crystal	symmetry	case	functional	result
BaSrPtI	P2_1/m	-	r²SCAN+SOC	volume per atom 35.4 A^3/atom
barium hexafluorotitanate (BaTiF6)	R-3m	-	GGA-PBEsol	static k value 13.0
K2MgSiS4	I-42m	-	r²SCAN+D3(BJ)-ATM	mean clamped-ion dielectric constant 3.854; directionally averaged long-wavelength refractive index 1.963; birefringence (n_e − n_o) 0.095
RuNi2Cu	P-6m2	(11-20) in-plane biaxial strain of +0.5%	r2SCAN meta-GGA	a 2.582 angstrom; unit cell dimension c 8.149 angstrom; theoretical density 9.998 g/cm³; average nearest-neighbor distance ⟨d_NN⟩ 2.518 angstrom; shortest Ru–neighbor distance in the first coordination shell 2.527 angstrom; maximum first-shell bond length around ruthenium 2.582 angstrom
Zr2TiSe4S2	C2/m	-	r²SCAN+D3(BJ)	ΔE_f -1.57 eV atom⁻¹
Sn2Ge5Si	P3m1	under uniaxial strain of -3% in the [0001] direction	r2SCAN meta-GGA	a 4.177 angstrom; unit cell dimension c 13.22 angstrom; theoretical density 5.225 g/cm³; average nearest-neighbor distance ⟨d_NN⟩ 2.471 angstrom; shortest Sn–neighbor distance in the first coordination shell 2.558 angstrom; maximum first-shell bond length around tin 2.626 angstrom
BaInN	P4/nmm	-	PET-OMAD-S (machine-learned potential)	volume per atom 23.3 A^3/atom
Zn5S3Te2	R3m	-	Stillinger-Weber (force field)	softest optical mode frequency at q = 0 (negative if unstable) 43.90 cm⁻¹
Be2SSe	P-4m2	-0.8% uniaxial strain along [110]	TASK	computed band gap 3.66 eV
Lu2Cu2S2TeSe	Cm	-	GGA-PBEsol	volume per atom 21.4 A^3/atom
MgHg4SSeTe3	Cm	-	HISS	computed band gap 0.56 eV
In3PAsSb	P3m1	-	PET-MAD-S 1.6 (machine-learned potential)	VRH shear modulus G 24.23 GPa; isotropic Young's modulus in the Voigt–Reuss–Hill (VRH) scheme 63.13 GPa; elastic stiffness c11 89.45 GPa; elastic stiffness c12 36.72 GPa; elastic stiffness c13 31.78 GPa; elastic stiffness c33 100.5 GPa